| formula | functional | remark | spacing [Å] |
|---|---|---|---|
| Ti (0001) coating on Sn-terminated SrSnO3 (010) | r²SCAN+rVV10 | the interface didn't stay intact | -0.26 |